Simulation summary

We ran rev-vdW-DF2 on the reaction AlBrI2* → AlI2* + Br* on Al-terminated Al3Ti(110) (remark: this method puts whole depositions too far uphill) and found that its surface reaction energy ΔE, each adsorbate in its own cell is 0.05 eV.

We ran HSE06-D3(BJ)//r2SCAN+rVV10 on the etch step (*N)2(*NH)SiF + PF5(g) → (*N)2SiF2···*NH(PF4) (PF5 adding across the Si-N back bond (to *NH)) on (0001) surface of β-Si3N4 terminated by NH2 (6.0 nm⁻²) and NH (6.0 nm⁻²) (1.50 nm² cell) (remark: not checked against measurements; other bonds change too) and found that its E_rxn (product minus isolated reactants) is 3.88 eV.